Computed values

Task: estimate the optB88-vdW//rev-vdW-DF2 result for SiH$_2$Cl$_2$* → SiHCl$_2$* + H* on δ-Ni$_2$Si(100) (b < a < c), Ni-terminated, 13.4 Si nm⁻² precoverage (lateral cell area: 1.05 nm²) (remark: not checked against measurements; the surface itself rearranges).
Answer: reaction energy (each species adsorbed separately) -1.23 eV

Task: estimate the HSE06 ΔSCF on r2SCAN+rVV10 geometries result for a C atom (in C9H24N3Zr; bonded to 3 H and N; one of 3 alike) of the adsorbed product of the step O-H* + Zr(NEtMe)4 → O-Zr(NEtMe)3* + HNEtMe on hydroxylated α-Al$_2$O$_3$ (0001) facet with bridge-bonded OH at a surface concentration of 15.3/nm² (coverage = 0.73/nm2) (remark: not checked against measurements; the product may have lower forms).
Answer: core-level C 1s binding-energy shift (relative to C bonded to 3 H and N in gaseous Zr(NEtMe)4, a mean over 4 such atoms) -1.44 eV

Task: estimate the PBEsol ΔSCF on r2SCAN+rVV10 geometries result for a C atom (in C2H4; bonded to 2 H and C, and to Si of the surface) of reacted C2H4 (inserted into a surface Ge-Si bond) on Si$_{0.5}$Ge$_{0.5}$(100)-(2×1) with the dangling bond of every dimer atom saturated by one Cl (coverage = 0.82/nm2) (remark: not checked against measurements; one random arrangement of the alloy; other products may be lower).
Answer: core-level C 1s binding-energy shift (relative to C bonded to 2 H and C in gaseous C2H4) -1.27 eV

Task: estimate the HSE06 on r2SCAN geometries result for an O atom (bonded to 1 In and 2 Ga at 1.83 to 2.25 Å) in amorphous phase of In-Ga-Zn-O with 1:3:6 cation stoichiometry (defect-free, melt-quenched sample 5) (remark: such values missed their lab check; a learned potential made the glass).
Answer: quadrupole coupling C_Q of ¹⁷O 5.06 MHz

Task: estimate the r²SCAN result for the V$_{As}$–C$_{As}$ complex in zinc-blende GaAs (F$\bar{4}$3m, no. 216) (charge 0, C1 symmetry, local vibrational mode: the 3rd highest of 3, mainly a stretch of Ga-C).
Answer: harmonic wavenumber 514 cm-1, harmonic wavenumber (64-site cell, one k-point) 509 cm-1 and harmonic wavenumber (¹³C in place of ¹²C at the defect's C) 496 cm-1

Q: What does r2SCAN with half a core hole give for an O atom (neighbours Ga at 1.84 Å (which has 4 O), Ga at 1.90 Å (5 O), Ga at 1.91 Å (3 O); 2.96 Å from the defect) at an O vacancy (charge 0; the missing O was bonded to 1 In and 2 Ga; nearest metals Ga at 1.3 Å, Ga at 1.7 Å, In at 2.5 Å, Ga at 3.1 Å and Ga at 3.4 Å) in amorphous phase of In-Ga-Zn-O with 1:4:1 cation stoichiometry (spectrum broadened by 1 eV, photon energies calibrated using the experimental ZnO peak) (remark: such values missed their lab check; a learned potential made the glass)?
A: The onset of the O K-edge absorption (where the cross-section reaches 0.25 Mb) is 532.97 eV, the centroid of the O K-edge absorption (over 528 to 548 eV) is 539.30 eV and the peak energy of the O K-edge absorption (the only peak) is 539.2 eV.

Task: estimate the RPBE on r2SCAN geometries result for vacancy-mediated migration of Sn in cubic TiN (Fm$\bar{3}$m, no. 225) (at a N lattice site with a paired N vacancy, rich limits bounded by the pure elements or by spontaneously forming vacancies, no competing compounds included) (remark: the same calculation in r2SCAN missed its lab check; diffusion in real samples may be far faster).
Answer: activation energy of diffusion with equilibrium vacancies (Ti-rich) 2.46 eV and activation energy of diffusion with equilibrium vacancies (N-rich) 4.23 eV

Q: What does transition-state theory on RPBE//r2SCAN+rVV10 give for the reaction O-H* + TiCl4 → O-TiCl3* + HCl (first ligand exchange) on Ge(100)-(2×1) with one OH and one H per dimer, all OH on the same side of the dimer row (lateral cell area of 1.28 nm²) (remark: r2SCAN+rVV10 missed its lab check on barriers)?
A: The log10 of the rate of crossing the barrier in s⁻¹ (from the gas at 1 Torr, per free site, 300 °C) is -6.3 and the log10 of the rate of crossing the barrier in s⁻¹ (from the gas at 1 Torr, per free site, 400 °C) is -5.3.